Computed values

formula & system & functional & WBI of the Si–As bond to the leaving group & charge of the central Si in Knizia's intrinsic atomic orbital scheme [e] & IAO charge on the leaving As [e] & Wiberg bond index of the forming Si–F bond \\
\hline
second transition state in the aqueous cleavage of the Si-As bond of SiF3-AsH2 (a cluster model of arsenic-doped silicon) by HF2⁻ & 3 further explicit waters, etchant at 1 mol/L, associative path; at this point: Si-F forms and H transfer & ωB97M-V/SMD//B3LYP-D4 & 0.80 & 1.77 & -0.19 & 0.14 \\